Compound	Space group	Theory	Result
monoclinic ZnBa2NAs	P21/m	r2SCAN+D3(BJ)-ATM+SOC	m_h* (harmonic average over directions) 0.314 m_0
C54-TiSi2	-	PBEsol+DMFT	largest lasting magnetic moment of any d shell in the paramagnetic regime 0.076 μ_B; maximum equal-time d-shell moment 1.637 μ_B; effective mass enhancement 1.094